Relaxed structures from a DFT study of the reaction (O)2Zr(NMe2)2* + H2O → (O)2Zr(NMe2)(OH)* + HNMe2 (co-reactant's ligand exchange; following O-H* + Zr(NMe2)4 → O-Zr(NMe2)3* + HNMe2 and then O-H* + O-Zr(NMe2)3* → (O)2Zr(NMe2)2* + HNMe2; the grafted Zr is bonded to two O and one OH of the surface) on amorphous SiO2 with 4.1 OH per nm²

They can include metastable forms, forms that only their symmetry keeps from distorting, and reference structures, such as a clean host or a free molecule. Many lattices were held, and may come from another functional. Learned potentials proposed many of the starting structures, and made any amorphous part.

A slab (4 C, 24 H, 2 N, 61 O, 29 Si and 1 Zr atoms), relaxed in r2SCAN+rVV10 with the first 34 atoms held:
121
Lattice="12.0481 0 0 -0.1842 12.0409 0 0 0 27.5" pbc="T T F"
H 6.495 8.504 6
H 1.397 2.37 6.221
H 5.891 4.253 6.189
H 11.44 11.547 6.236
O 0.269 11.59 6.618
O 0.771 2.226 6.933
O 8.161 3.645 7.092
H 10.634 4.226 7.212
Si 6.606 3.958 7.436
Si 6.571 8.685 7.449
Si 0.771 0.764 7.654
O 7.192 10.182 7.744
H 2.94 4.14 7.884
Si 9.444 3.98 8.027
O 5.941 2.668 8.148
O 7.549 7.546 8.092
O 5.076 8.57 8.086
O 2.237 0.405 8.21
O 6.488 5.182 8.481
O 9.145 0.083 8.704
O 11.695 0.874 8.784
O 9.067 5.368 8.81
O 3.884 10.753 8.875
O 9.703 2.679 8.951
Si 7.654 6.183 8.968
Si 7.948 10.878 9
Si 3.326 0.06 9.346
Si 10.2 1.178 9.301
Si 4.285 9.267 9.312
O 8.806 9.659 9.647
O 2.968 8.441 9.835
O 6.863 11.426 10.101
O 5.329 9.28 10.562
O 2.308 11.819 10.685
Si 2.994 4.311 9.343
O 2.961 5.901 9.524
O 4.472 1.169 9.666
Si 5.36 2.526 9.67
O 4.37 3.754 9.985
O 1.787 3.612 10.184
O 7.327 6.423 10.534
Si 2.83 7.045 10.633
O 6.53 2.657 10.813
O 10.391 1.082 10.889
Si 9.23 9.474 11.202
O 1.419 6.813 11.417
O 10.738 9.973 11.422
O 4.131 7.062 11.619
Si 1.319 3.336 11.712
O 11.743 3.28 11.658
O 9.032 7.962 11.691
Si 7.15 11.502 11.704
O 9.085 3.179 11.788
O 8.031 0.878 11.942
Si 10.472 2.323 11.918
Si 4.988 8.42 11.928
Si 7.64 2.436 11.979
Si 7.686 7.09 11.959
Si 2.041 0.307 12.14
O 8.229 10.377 12.102
O 1.98 1.938 12.232
O 0.366 11.8 12.359
O 6.443 8.015 12.482
O 1.709 4.58 12.712
Si 11.536 10.506 12.719
O 5.95 11.414 12.789
Si 1.221 6.137 12.9
O 4.046 9.315 12.883
O 7.986 6.056 13.149
O 0.443 9.28 13.153
O 2.829 11.687 13.253
O 10.738 1.666 13.369
O 7.191 2.693 13.517
O 11.807 6.092 13.641
O 2.037 7.188 13.849
O 10.478 11.039 13.846
Si 3.432 10.355 13.964
Si 10.38 0.485 14.448
Si 1.252 8.539 14.357
Si 6.014 11.333 14.444
H 11.336 2.797 14.473
H 11.685 4.318 14.518
H 8.031 10.368 14.555
O 8.796 0.722 14.698
Si 8.306 6.475 14.711
O 9.716 7.324 14.688
Si 7.566 1.781 14.83
O 2.332 9.603 14.884
O 7.141 10.255 14.912
O 4.605 10.784 14.969
O 6.33 0.774 15.084
O 11.378 3.574 15.061
Si 11.207 6.81 15.053
H 7.058 8.319 15.162
O 7.136 7.373 15.359
O 0.132 8.071 15.414
O 8.489 5.131 15.561
O 11.259 0.706 15.755
H 7.701 3.76 15.768
O 7.882 2.813 16.043
O 11.2 5.79 16.27
H 10.958 1.436 16.402
Zr 9.933 4.283 16.787
H 9.044 6.947 17.549
N 10.476 2.423 17.637
H 0.176 3.614 17.801
H 8.764 1.242 17.906
H 0.468 1.89 17.983
H 10.29 0.392 18.222
C 11.793 2.686 18.215
C 9.766 1.353 18.324
N 9.339 5.104 18.551
C 9.008 6.523 18.554
H 7.993 6.686 18.943
H 9.71 7.091 19.183
H 11.746 2.809 19.306
H 9.665 1.553 19.4
H 9.536 3.51 19.903
C 9.293 4.572 19.894
H 8.291 4.693 20.332
H 10.001 5.093 20.558

A slab (4 C, 24 H, 2 N, 61 O, 29 Si and 1 Zr atoms), relaxed in r2SCAN+rVV10 with the first 34 atoms held:
121
Lattice="12.0481 0 0 -0.1842 12.0409 0 0 0 27.5" pbc="T T F"
H 6.495 8.504 6
H 1.397 2.37 6.221
H 5.891 4.253 6.189
H 11.44 11.547 6.236
O 0.269 11.59 6.618
O 0.771 2.226 6.933
O 8.161 3.645 7.092
H 10.634 4.226 7.212
Si 6.606 3.958 7.436
Si 6.571 8.685 7.449
Si 0.771 0.764 7.654
O 7.192 10.182 7.744
H 2.94 4.14 7.884
Si 9.444 3.98 8.027
O 5.941 2.668 8.148
O 7.549 7.546 8.092
O 5.076 8.57 8.086
O 2.237 0.405 8.21
O 6.488 5.182 8.481
O 9.145 0.083 8.704
O 11.695 0.874 8.784
O 9.067 5.368 8.81
O 3.884 10.753 8.875
O 9.703 2.679 8.951
Si 7.654 6.183 8.968
Si 7.948 10.878 9
Si 3.326 0.06 9.346
Si 10.2 1.178 9.301
Si 4.285 9.267 9.312
O 8.806 9.659 9.647
O 2.968 8.441 9.835
O 6.863 11.426 10.101
O 5.329 9.28 10.562
O 2.308 11.819 10.685
Si 3.012 4.298 9.328
O 3.023 5.895 9.451
O 4.473 1.162 9.66
Si 5.359 2.517 9.661
O 4.379 3.746 9.99
O 1.801 3.601 10.154
O 7.33 6.408 10.545
Si 2.855 7.018 10.568
O 6.543 2.632 10.774
O 10.352 1.093 10.903
Si 9.191 9.471 11.22
O 1.41 6.786 11.265
O 10.673 10.006 11.501
O 11.737 3.266 11.562
O 4.137 7.027 11.577
Si 1.305 3.318 11.674
O 8.998 7.957 11.72
Si 7.108 11.495 11.703
O 9.056 3.186 11.767
Si 10.46 2.354 11.923
Si 4.963 8.399 11.911
O 7.971 0.869 12.015
Si 7.62 2.441 11.964
Si 7.658 7.072 11.979
Si 2.01 0.291 12.138
O 8.169 10.359 12.11
O 1.971 1.925 12.216
O 0.324 11.815 12.357
O 6.408 7.993 12.495
O 1.693 4.583 12.644
Si 1.17 6.132 12.737
O 5.864 11.356 12.729
Si 11.436 10.588 12.801
O 3.981 9.265 12.851
O 7.923 6.048 13.203
O 11.701 6.186 13.305
O 0.276 9.342 13.318
O 2.758 11.624 13.265
O 10.707 1.821 13.42
O 7.1 2.773 13.463
O 1.968 7.178 13.708
O 10.389 11.222 13.891
Si 3.367 10.28 13.954
Si 1.174 8.464 14.35
Si 5.937 11.308 14.379
Si 10.289 0.682 14.492
H 8.011 10.465 14.521
O 9.706 7.233 14.712
O 8.706 0.932 14.758
Si 7.369 1.86 14.794
Si 8.252 6.483 14.755
Si 11.199 6.609 14.819
O 2.293 9.495 14.887
O 7.126 10.311 14.877
O 4.565 10.697 14.941
O 6.19 0.771 14.953
H 7.051 8.385 15.115
O 7.143 7.462 15.401
O 0.131 7.803 15.397
O 8.371 5.209 15.748
H 7.544 3.808 15.809
O 11.21 5.349 15.798
O 11.111 0.808 15.866
O 7.366 2.862 16.055
H 10.854 1.543 16.459
Zr 9.832 4.77 17.145
H 9 7.6 17.534
O 10.64 2.978 17.563
H 6.595 5.471 17.605
H 11.579 2.912 17.773
H 7.524 3.324 17.968
H 10.607 8.199 17.98
C 9.776 7.557 18.307
N 7.933 4.1 18.491
N 10.216 6.191 18.533
C 6.919 5.162 18.599
H 7.363 6.024 19.103
H 6.049 4.826 19.177
H 9.348 7.993 19.222
H 0.069 6.697 19.314
C 11.233 6.09 19.559
H 9.051 2.799 19.702
H 11.56 5.052 19.681
C 8.347 3.623 19.816
H 8.841 4.44 20.349
H 7.488 3.291 20.411
H 10.855 6.433 20.535

A slab (4 C, 24 H, 2 N, 61 O, 29 Si and 1 Zr atoms), relaxed in r2SCAN+rVV10 with the first 34 atoms held:
121
Lattice="12.0481 0 0 -0.1842 12.0409 0 0 0 27.5" pbc="T T F"
H 6.495 8.504 6
H 1.397 2.37 6.221
H 5.891 4.253 6.189
H 11.44 11.547 6.236
O 0.269 11.59 6.618
O 0.771 2.226 6.933
O 8.161 3.645 7.092
H 10.634 4.226 7.212
Si 6.606 3.958 7.436
Si 6.571 8.685 7.449
Si 0.771 0.764 7.654
O 7.192 10.182 7.744
H 2.94 4.14 7.884
Si 9.444 3.98 8.027
O 5.941 2.668 8.148
O 7.549 7.546 8.092
O 5.076 8.57 8.086
O 2.237 0.405 8.21
O 6.488 5.182 8.481
O 9.145 0.083 8.704
O 11.695 0.874 8.784
O 9.067 5.368 8.81
O 3.884 10.753 8.875
O 9.703 2.679 8.951
Si 7.654 6.183 8.968
Si 7.948 10.878 9
Si 3.326 0.06 9.346
Si 10.2 1.178 9.301
Si 4.285 9.267 9.312
O 8.806 9.659 9.647
O 2.968 8.441 9.835
O 6.863 11.426 10.101
O 5.329 9.28 10.562
O 2.308 11.819 10.685
Si 3.017 4.303 9.326
O 3.058 5.901 9.428
O 4.474 1.158 9.659
Si 5.358 2.514 9.658
O 4.374 3.737 9.994
O 1.796 3.639 10.164
O 7.339 6.417 10.544
Si 2.873 7.013 10.554
O 6.545 2.628 10.763
O 10.334 1.092 10.906
O 1.421 6.771 11.228
Si 9.185 9.473 11.222
O 11.725 3.26 11.548
O 10.658 10.039 11.499
O 4.146 7.02 11.571
Si 1.291 3.331 11.676
O 9 7.962 11.737
Si 7.096 11.491 11.702
O 9.037 3.182 11.779
Si 10.445 2.357 11.923
Si 4.97 8.393 11.912
O 7.941 0.868 12.041
Si 7.598 2.444 11.974
Si 7.669 7.057 11.992
Si 2.007 0.305 12.133
O 8.162 10.36 12.113
O 1.975 1.943 12.211
O 0.31 11.859 12.351
O 6.41 7.975 12.508
O 1.642 4.594 12.665
Si 1.145 6.155 12.703
O 5.844 11.311 12.709
O 3.966 9.251 12.842
Si 11.415 10.637 12.795
O 7.947 6.001 13.183
O 11.657 6.268 13.215
O 0.267 9.396 13.302
O 2.748 11.623 13.26
O 10.701 1.845 13.427
O 7.041 2.798 13.452
O 1.932 7.2 13.684
Si 3.359 10.275 13.943
O 10.365 11.27 13.887
Si 1.151 8.497 14.324
H 7.969 10.341 14.4
Si 5.929 11.27 14.36
Si 10.233 0.723 14.498
O 9.674 7.182 14.739
O 8.66 1.023 14.769
Si 7.27 1.883 14.79
Si 8.278 6.319 14.769
Si 11.193 6.644 14.751
O 6.145 0.741 14.901
O 2.278 9.504 14.878
O 7.123 10.287 14.861
O 4.558 10.666 14.934
H 6.968 8.109 15.18
O 0.089 7.849 15.355
O 7.113 7.196 15.462
O 8.543 4.995 15.661
O 11.374 5.353 15.678
O 11.012 0.891 15.904
H 7.445 3.75 15.925
O 7.11 2.832 16.084
H 1.448 4.177 16.079
H 10.445 1.401 16.544
Zr 10.12 4.484 16.949
H 0.089 2.493 16.96
H 8.608 2.4 17.138
C 1.409 4.021 17.155
O 9.547 2.586 17.325
N 0.142 3.353 17.512
H 2.27 3.421 17.473
H 1.455 4.996 17.644
H 10.961 7.311 17.838
N 9.931 5.632 18.598
C 10.397 7.003 18.723
H 9.556 7.699 18.848
C 0.14 2.963 18.935
H 0.999 2.326 19.175
H 11.267 2.427 19.164
H 0.189 3.866 19.547
H 8.832 4.166 19.636
H 11.056 7.115 19.598
C 9.187 5.193 19.766
H 8.313 5.834 19.945
H 9.813 5.221 20.671

A slab (4 C, 24 H, 2 N, 61 O, 29 Si and 1 Zr atoms), relaxed in r2SCAN+rVV10 with the first 34 atoms held:
121
Lattice="12.0481 0 0 -0.1842 12.0409 0 0 0 27.5" pbc="T T F"
H 6.495 8.504 6
H 1.397 2.37 6.221
H 5.891 4.253 6.189
H 11.44 11.547 6.236
O 0.269 11.59 6.618
O 0.771 2.226 6.933
O 8.161 3.645 7.092
H 10.634 4.226 7.212
Si 6.606 3.958 7.436
Si 6.571 8.685 7.449
Si 0.771 0.764 7.654
O 7.192 10.182 7.744
H 2.94 4.14 7.884
Si 9.444 3.98 8.027
O 5.941 2.668 8.148
O 7.549 7.546 8.092
O 5.076 8.57 8.086
O 2.237 0.405 8.21
O 6.488 5.182 8.481
O 9.145 0.083 8.704
O 11.695 0.874 8.784
O 9.067 5.368 8.81
O 3.884 10.753 8.875
O 9.703 2.679 8.951
Si 7.654 6.183 8.968
Si 7.948 10.878 9
Si 3.326 0.06 9.346
Si 10.2 1.178 9.301
Si 4.285 9.267 9.312
O 8.806 9.659 9.647
O 2.968 8.441 9.835
O 6.863 11.426 10.101
O 5.329 9.28 10.562
O 2.308 11.819 10.685
Si 3.014 4.299 9.329
O 3.015 5.895 9.458
O 4.471 1.163 9.66
Si 5.359 2.516 9.66
O 4.384 3.749 9.99
O 1.807 3.593 10.151
O 7.331 6.412 10.542
Si 2.848 7.02 10.574
O 6.541 2.621 10.776
O 10.352 1.097 10.902
Si 9.192 9.474 11.22
O 1.405 6.785 11.277
O 11.739 3.279 11.548
O 10.668 10.019 11.516
O 4.133 7.029 11.58
O 9.049 3.192 11.748
Si 1.308 3.317 11.671
O 9.003 7.96 11.719
Si 7.107 11.495 11.702
Si 10.459 2.37 11.908
Si 4.965 8.398 11.912
O 7.973 0.866 12.032
Si 7.621 2.44 11.965
Si 7.662 7.073 11.976
Si 2.011 0.289 12.14
O 8.164 10.356 12.111
O 1.965 1.923 12.217
O 0.329 11.808 12.373
O 6.41 7.992 12.493
O 1.709 4.578 12.642
O 5.861 11.351 12.725
Si 1.179 6.123 12.75
Si 11.424 10.599 12.823
O 3.984 9.264 12.855
O 7.938 6.044 13.19
O 11.718 6.138 13.35
O 2.766 11.626 13.266
O 10.701 1.847 13.403
O 0.239 9.342 13.358
O 7.106 2.779 13.464
O 1.967 7.189 13.707
O 10.374 11.253 13.901
Si 3.37 10.28 13.957
Si 1.167 8.464 14.364
Si 5.945 11.3 14.374
Si 10.309 0.724 14.499
H 8.014 10.437 14.457
Si 8.26 6.46 14.749
O 9.722 7.197 14.731
O 8.737 1.004 14.823
Si 7.363 1.873 14.802
Si 11.215 6.579 14.857
O 2.288 9.502 14.886
O 7.145 10.313 14.863
O 4.572 10.695 14.942
O 6.209 0.76 14.951
H 7.072 8.37 15.119
O 7.152 7.441 15.389
O 0.147 7.778 15.419
O 8.366 5.159 15.703
O 11.19 0.884 15.829
H 7.505 3.837 15.769
O 11.22 5.337 15.87
O 7.269 2.902 16.047
H 10.938 1.657 16.401
Zr 9.805 4.68 17.129
H 9.962 7.732 17.287
N 10.423 2.779 17.736
H 7.368 3.444 17.718
H 8.762 1.503 17.902
H 0.162 3.912 17.921
H 0.397 2.173 18.029
C 11.758 2.984 18.306
O 7.848 4.057 18.319
C 10.08 7.498 18.348
H 10.29 0.776 18.401
C 9.707 1.706 18.411
H 7.282 4.83 18.426
N 9.949 6.075 18.591
H 11.064 7.872 18.664
H 9.31 8.064 18.894
H 11.733 3.052 19.404
H 9.488 1.958 19.46
C 10.041 5.738 19.996
H 9.921 4.659 20.149
H 11.011 6.035 20.423
H 9.256 6.243 20.581

A slab (4 C, 24 H, 2 N, 61 O, 29 Si and 1 Zr atoms), relaxed in r2SCAN+rVV10 with the first 34 atoms held:
121
Lattice="12.0481 0 0 -0.1842 12.0409 0 0 0 27.5" pbc="T T F"
H 6.495 8.504 6
H 1.397 2.37 6.221
H 5.891 4.253 6.189
H 11.44 11.547 6.236
O 0.269 11.59 6.618
O 0.771 2.226 6.933
O 8.161 3.645 7.092
H 10.634 4.226 7.212
Si 6.606 3.958 7.436
Si 6.571 8.685 7.449
Si 0.771 0.764 7.654
O 7.192 10.182 7.744
H 2.94 4.14 7.884
Si 9.444 3.98 8.027
O 5.941 2.668 8.148
O 7.549 7.546 8.092
O 5.076 8.57 8.086
O 2.237 0.405 8.21
O 6.488 5.182 8.481
O 9.145 0.083 8.704
O 11.695 0.874 8.784
O 9.067 5.368 8.81
O 3.884 10.753 8.875
O 9.703 2.679 8.951
Si 7.654 6.183 8.968
Si 7.948 10.878 9
Si 3.326 0.06 9.346
Si 10.2 1.178 9.301
Si 4.285 9.267 9.312
O 8.806 9.659 9.647
O 2.968 8.441 9.835
O 6.863 11.426 10.101
O 5.329 9.28 10.562
O 2.308 11.819 10.685
Si 2.995 4.311 9.344
O 2.961 5.902 9.524
O 4.472 1.169 9.665
Si 5.361 2.526 9.67
O 4.371 3.754 9.985
O 1.789 3.612 10.185
O 7.327 6.424 10.533
Si 2.83 7.045 10.635
O 6.532 2.656 10.811
O 10.39 1.08 10.889
Si 9.231 9.474 11.202
O 1.42 6.809 11.419
O 10.739 9.972 11.423
O 4.133 7.061 11.617
Si 1.319 3.334 11.712
O 11.744 3.278 11.655
O 9.033 7.962 11.689
Si 7.149 11.501 11.703
O 9.085 3.177 11.79
O 8.027 0.878 11.946
Si 10.473 2.321 11.917
Si 4.988 8.42 11.928
Si 7.639 2.436 11.979
Si 7.686 7.091 11.958
Si 2.041 0.304 12.141
O 8.231 10.379 12.102
O 1.98 1.936 12.232
O 0.367 11.796 12.361
O 6.444 8.019 12.48
O 1.709 4.577 12.714
Si 11.535 10.504 12.723
O 5.947 11.408 12.785
Si 1.22 6.134 12.902
O 4.042 9.313 12.881
O 7.983 6.057 13.147
O 0.438 9.277 13.16
O 2.83 11.684 13.253
O 10.742 1.663 13.367
O 7.185 2.696 13.515
O 11.808 6.087 13.647
O 2.037 7.185 13.85
O 10.474 11.039 13.847
Si 3.432 10.351 13.964
Si 10.379 0.486 14.449
Si 1.25 8.534 14.362
Si 6.015 11.33 14.441
H 11.334 2.795 14.47
H 11.687 4.314 14.528
H 8.033 10.364 14.532
O 8.797 0.733 14.701
Si 8.301 6.478 14.709
O 9.715 7.32 14.686
Si 7.561 1.784 14.828
O 2.332 9.598 14.885
O 7.149 10.258 14.905
O 4.607 10.777 14.968
O 6.328 0.772 15.076
O 11.367 3.569 15.061
Si 11.204 6.803 15.058
H 7.066 8.331 15.157
O 7.134 7.384 15.351
O 0.133 8.062 15.419
O 8.473 5.132 15.559
O 11.258 0.705 15.757
H 7.68 3.763 15.77
O 7.864 2.816 16.045
O 11.189 5.782 16.275
H 10.949 1.433 16.401
Zr 9.912 4.278 16.784
H 9.051 6.957 17.548
N 10.444 2.417 17.636
H 0.141 3.612 17.812
H 8.732 1.236 17.898
H 0.433 1.89 18.005
H 10.257 0.38 18.199
C 11.754 2.684 18.225
C 9.736 1.341 18.313
N 9.296 5.101 18.539
C 8.993 6.525 18.549
H 7.977 6.706 18.927
H 9.698 7.075 19.19
H 11.696 2.81 19.315
H 9.64 1.53 19.392
H 9.413 3.486 19.877
C 9.19 4.552 19.873
H 8.175 4.688 20.275
H 9.883 5.052 20.569

A slab (4 C, 24 H, 2 N, 61 O, 29 Si and 1 Zr atoms), relaxed in r2SCAN+rVV10 with the first 34 atoms held:
121
Lattice="12.0481 0 0 -0.1842 12.0409 0 0 0 27.5" pbc="T T F"
H 6.495 8.504 6
H 1.397 2.37 6.221
H 5.891 4.253 6.189
H 11.44 11.547 6.236
O 0.269 11.59 6.618
O 0.771 2.226 6.933
O 8.161 3.645 7.092
H 10.634 4.226 7.212
Si 6.606 3.958 7.436
Si 6.571 8.685 7.449
Si 0.771 0.764 7.654
O 7.192 10.182 7.744
H 2.94 4.14 7.884
Si 9.444 3.98 8.027
O 5.941 2.668 8.148
O 7.549 7.546 8.092
O 5.076 8.57 8.086
O 2.237 0.405 8.21
O 6.488 5.182 8.481
O 9.145 0.083 8.704
O 11.695 0.874 8.784
O 9.067 5.368 8.81
O 3.884 10.753 8.875
O 9.703 2.679 8.951
Si 7.654 6.183 8.968
Si 7.948 10.878 9
Si 3.326 0.06 9.346
Si 10.2 1.178 9.301
Si 4.285 9.267 9.312
O 8.806 9.659 9.647
O 2.968 8.441 9.835
O 6.863 11.426 10.101
O 5.329 9.28 10.562
O 2.308 11.819 10.685
Si 3.015 4.299 9.329
O 3.019 5.895 9.456
O 4.472 1.163 9.66
Si 5.359 2.516 9.661
O 4.383 3.749 9.991
O 1.807 3.596 10.152
O 7.331 6.411 10.543
Si 2.851 7.02 10.573
O 6.539 2.622 10.78
O 10.352 1.096 10.901
Si 9.192 9.473 11.22
O 1.407 6.785 11.273
O 11.737 3.28 11.547
O 10.67 10.016 11.511
O 4.134 7.029 11.581
O 9.048 3.193 11.749
Si 1.306 3.318 11.671
O 9.002 7.959 11.72
Si 7.108 11.495 11.703
Si 10.458 2.37 11.907
Si 4.965 8.399 11.912
O 7.975 0.866 12.029
Si 7.622 2.439 11.966
Si 7.662 7.072 11.977
Si 2.01 0.29 12.14
O 8.165 10.356 12.111
O 1.964 1.924 12.217
O 0.328 11.809 12.369
O 6.41 7.991 12.494
O 1.703 4.579 12.644
Si 1.177 6.126 12.746
O 5.863 11.355 12.729
Si 11.427 10.595 12.817
O 3.985 9.265 12.856
O 7.938 6.044 13.192
O 11.713 6.153 13.334
O 0.248 9.342 13.349
O 2.764 11.626 13.266
O 10.699 1.845 13.401
O 7.111 2.775 13.468
O 1.967 7.186 13.708
O 10.378 11.246 13.897
Si 3.37 10.281 13.956
Si 1.17 8.464 14.361
Si 5.945 11.301 14.378
Si 10.313 0.717 14.493
H 8.015 10.442 14.479
O 9.719 7.202 14.733
O 8.74 0.987 14.816
Si 7.372 1.867 14.805
Si 8.259 6.46 14.751
Si 11.214 6.586 14.845
O 2.29 9.501 14.886
O 7.14 10.308 14.867
O 4.57 10.698 14.943
O 6.213 0.76 14.959
H 7.066 8.366 15.118
O 7.149 7.439 15.392
O 0.145 7.783 15.413
O 8.37 5.16 15.706
O 11.197 0.876 15.821
H 7.524 3.832 15.774
O 11.228 5.334 15.845
O 7.298 2.894 16.053
H 10.955 1.658 16.384
Zr 9.828 4.682 17.119
H 9.959 7.759 17.315
N 10.474 2.786 17.715
H 7.404 3.432 17.724
H 0.217 3.925 17.837
H 8.823 1.506 17.937
H 0.46 2.186 17.928
C 11.83 2.994 18.234
O 7.886 4.043 18.326
H 10.37 0.784 18.386
C 9.784 1.712 18.415
C 10.123 7.502 18.365
H 7.311 4.807 18.453
N 10.002 6.073 18.58
H 11.12 7.87 18.648
H 9.378 8.053 18.958
H 11.845 3.056 19.332
H 9.599 1.965 19.47
C 10.139 5.698 19.972
H 10.027 4.615 20.098
H 11.12 5.986 20.377
H 9.371 6.182 20.595

A slab (4 C, 22 H, 2 N, 60 O, 29 Si and 1 Zr atoms), relaxed in r2SCAN+rVV10 with the first 34 atoms held:
118
Lattice="12.0481 0 0 -0.1842 12.0409 0 0 0 27.5" pbc="T T F"
H 6.495 8.504 6
H 1.397 2.37 6.221
H 5.891 4.253 6.189
H 11.44 11.547 6.236
O 0.269 11.59 6.618
O 0.771 2.226 6.933
O 8.161 3.645 7.092
H 10.634 4.226 7.212
Si 6.606 3.958 7.436
Si 6.571 8.685 7.449
Si 0.771 0.764 7.654
O 7.192 10.182 7.744
H 2.94 4.14 7.884
Si 9.444 3.98 8.027
O 5.941 2.668 8.148
O 7.549 7.546 8.092
O 5.076 8.57 8.086
O 2.237 0.405 8.21
O 6.488 5.182 8.481
O 9.145 0.083 8.704
O 11.695 0.874 8.784
O 9.067 5.368 8.81
O 3.884 10.753 8.875
O 9.703 2.679 8.951
Si 7.654 6.183 8.968
Si 7.948 10.878 9
Si 3.326 0.06 9.346
Si 10.2 1.178 9.301
Si 4.285 9.267 9.312
O 8.806 9.659 9.647
O 2.968 8.441 9.835
O 6.863 11.426 10.101
O 5.329 9.28 10.562
O 2.308 11.819 10.685
Si 3.012 4.295 9.332
O 2.996 5.89 9.477
O 4.473 1.165 9.663
Si 5.364 2.519 9.669
O 4.387 3.754 9.989
O 1.814 3.57 10.152
O 7.314 6.416 10.533
Si 2.842 7.025 10.588
O 6.53 2.631 10.812
O 10.361 1.09 10.899
Si 9.2 9.468 11.214
O 1.407 6.791 11.308
O 10.697 9.967 11.486
O 11.742 3.274 11.558
O 4.13 7.039 11.589
Si 1.311 3.303 11.673
O 9.002 7.954 11.704
Si 7.12 11.499 11.706
O 9.061 3.191 11.757
Si 10.465 2.358 11.908
Si 4.966 8.406 11.916
O 7.994 0.869 12.014
Si 7.634 2.439 11.983
Si 7.655 7.084 11.959
Si 2.011 0.274 12.143
O 8.185 10.364 12.106
O 1.953 1.905 12.229
O 0.338 11.764 12.356
O 6.417 8.012 12.482
O 1.72 4.561 12.641
Si 1.185 6.102 12.772
Si 11.465 10.526 12.791
O 5.885 11.392 12.753
O 4.005 9.274 12.877
O 7.924 6.052 13.162
O 0.282 9.277 13.333
O 2.759 11.615 13.274
O 10.707 1.807 13.397
O 11.725 6.103 13.377
O 7.183 2.746 13.518
O 1.987 7.141 13.746
O 10.416 11.165 13.87
Si 3.371 10.28 13.975
Si 1.184 8.421 14.386
Si 5.95 11.337 14.404
Si 10.378 0.632 14.461
H 8.023 10.504 14.574
Si 8.215 6.505 14.717
O 9.706 7.188 14.723
O 8.801 0.851 14.803
Si 7.503 1.822 14.832
Si 11.187 6.551 14.875
O 2.297 9.478 14.897
O 7.128 10.32 14.888
O 6.277 0.789 15.018
O 4.563 10.748 14.953
H 7.085 8.463 15.068
O 7.129 7.526 15.318
O 0.142 7.738 15.429
O 8.225 5.192 15.641
O 11.287 0.79 15.771
H 7.433 3.782 15.808
O 11.138 5.286 15.87
O 7.691 2.858 16.085
H 10.962 1.504 16.383
Zr 9.659 4.328 16.831
H 9.215 7.156 17.408
N 10.257 2.513 17.667
H 8.647 1.175 17.807
H 11.951 3.773 17.909
H 0.258 2.055 18.051
H 10.221 0.46 18.204
C 9.608 1.368 18.286
C 11.55 2.817 18.286
C 9.159 6.806 18.443
N 9.347 5.366 18.531
H 8.174 7.1 18.831
H 9.929 7.339 19.018
H 9.429 1.548 19.357
H 11.47 2.902 19.378
H 9.376 3.81 19.943
C 9.278 4.896 19.898
H 8.315 5.166 20.356
H 10.072 5.341 20.516

A slab (2 C, 17 H, 1 N, 61 O, 29 Si and 1 Zr atoms), relaxed in r2SCAN+rVV10 with the first 34 atoms held:
111
Lattice="12.0481 0 0 -0.1842 12.0409 0 0 0 27.5" pbc="T T F"
H 6.495 8.504 6
H 1.397 2.37 6.221
H 5.891 4.253 6.189
H 11.44 11.547 6.236
O 0.269 11.59 6.618
O 0.771 2.226 6.933
O 8.161 3.645 7.092
H 10.634 4.226 7.212
Si 6.606 3.958 7.436
Si 6.571 8.685 7.449
Si 0.771 0.764 7.654
O 7.192 10.182 7.744
H 2.94 4.14 7.884
Si 9.444 3.98 8.027
O 5.941 2.668 8.148
O 7.549 7.546 8.092
O 5.076 8.57 8.086
O 2.237 0.405 8.21
O 6.488 5.182 8.481
O 9.145 0.083 8.704
O 11.695 0.874 8.784
O 9.067 5.368 8.81
O 3.884 10.753 8.875
O 9.703 2.679 8.951
Si 7.654 6.183 8.968
Si 7.948 10.878 9
Si 3.326 0.06 9.346
Si 10.2 1.178 9.301
Si 4.285 9.267 9.312
O 8.806 9.659 9.647
O 2.968 8.441 9.835
O 6.863 11.426 10.101
O 5.329 9.28 10.562
O 2.308 11.819 10.685
Si 3.017 4.295 9.333
O 3.001 5.89 9.478
O 4.474 1.165 9.662
Si 5.367 2.516 9.671
O 4.393 3.754 9.991
O 1.819 3.571 10.155
O 7.312 6.414 10.533
Si 2.842 7.024 10.588
O 6.531 2.618 10.82
O 10.358 1.085 10.9
Si 9.204 9.461 11.209
O 1.406 6.789 11.306
O 10.705 9.954 11.47
O 11.743 3.268 11.554
O 4.131 7.039 11.589
Si 1.312 3.303 11.675
O 9.003 7.948 11.698
Si 7.122 11.492 11.704
O 9.064 3.184 11.753
Si 10.468 2.353 11.91
Si 4.964 8.407 11.916
O 7.994 0.86 12.038
Si 7.639 2.433 11.991
Si 7.652 7.084 11.957
Si 2.01 0.272 12.144
O 8.188 10.357 12.101
O 1.954 1.904 12.228
O 0.335 11.764 12.358
O 6.417 8.017 12.479
O 1.711 4.563 12.643
O 5.881 11.376 12.741
Si 1.178 6.106 12.772
Si 11.457 10.523 12.781
O 4 9.273 12.875
O 7.914 6.058 13.167
O 0.275 9.282 13.339
O 2.76 11.615 13.274
O 10.71 1.808 13.402
O 11.717 6.112 13.374
O 7.21 2.748 13.532
O 1.98 7.145 13.744
O 10.372 11.16 13.825
Si 3.372 10.279 13.977
Si 1.179 8.424 14.389
Si 5.96 11.323 14.391
Si 10.406 0.619 14.459
H 8.028 10.455 14.485
Si 8.204 6.531 14.717
O 9.695 7.212 14.709
Si 7.523 1.819 14.845
O 8.854 0.895 14.882
Si 11.171 6.565 14.869
O 2.297 9.478 14.898
O 7.149 10.314 14.864
O 4.573 10.743 14.949
O 6.307 0.772 14.999
H 7.083 8.491 15.081
O 7.118 7.549 15.317
O 0.136 7.739 15.429
O 11.416 0.666 15.703
O 8.202 5.226 15.653
H 7.299 3.752 15.857
O 11.092 5.293 15.854
O 7.64 2.86 16.109
H 11.282 1.411 16.325
Zr 9.618 4.311 16.78
O 10.291 2.499 17.297
H 9.745 1.746 17.544
H 8.499 6.929 17.723
N 9.343 5.183 18.572
C 8.843 6.546 18.687
H 9.621 7.222 19.069
H 7.991 6.586 19.381
H 10.141 3.631 19.748
C 9.746 4.643 19.86
H 10.525 5.266 20.321
H 8.893 4.61 20.552
